| Compound | System | Method | Remark | ⟨l⟩ along the easiest endless path [Å] |
|---|---|---|---|---|
| one additional F atom incorporated in an amorphous W4N matrix | mean of the per-cell values | r²SCAN on a learned potential's geometries | an unconverged hop may be higher; a learned potential made the glass | 1.8 |